First-principles data

Q: What does LAK give for La_Ti in an amorphous-HfO2 stack with TiN(001) electrodes on both sides (0.7 Å from the outermost atomic plane of the electrode at interface 1, coordinated by 5 N and 1 O, 8.6×10¹³ cm⁻²) (remark: one site in one model)?
A: The qB(La), the net Bader charge is 1.93 e.